Simulation summary

Task: estimate the LAK on r2SCAN geometries result for MgZnO2 (Pmc21) with W on 12.5% of the Zn sites (2.6×10²¹ cm⁻³) (ordered alloy, periodic array of neutral dopants, at the undoped r2SCAN lattice, site symmetry m, no spin-orbit coupling) (remark: not checked against measurements; the host is distorted throughout the cell; another form is close in energy, and other methods may prefer it; the valence band edge is ill-defined).
Answer: mean energy of the second-lowest majority-spin tungsten d level in the conduction band above the valence band maximum 6.88 eV, second-lowest majority-spin W d conduction-band level bottom above the VBM 5.04 eV, second-lowest majority-spin W d CB-level top, E − E_VBM 8.68 eV, occupation of the second-lowest majority-spin W d level in the CB 0.0 % and W projection of the second-lowest majority-spin W d-like band in the CB 36 %

Task: estimate the r2SCAN result for rutile GeO2 (P42/mnm) with W on 4.17% of the Ge sites (1.5×10²¹ cm⁻³) (periodic array of neutral dopants, at the undoped r2SCAN lattice, site symmetry mmm, no spin-orbit coupling) (remark: not checked against measurements; another form is close in energy, and other methods may prefer it; dopant states pin the Fermi level, so the carrier count is an estimate).
Answer: mean energy of the second-lowest majority-spin tungsten d level in the conduction band above the valence band maximum 3.64 eV, second-lowest majority-spin W d conduction-band level bottom above the VBM 3.62 eV, second-lowest majority-spin W d CB-level top, E − E_VBM 3.67 eV, occupation of the second-lowest majority-spin W d level in the CB 0.0 % and W projection of the second-lowest majority-spin W d-like band in the CB 76 %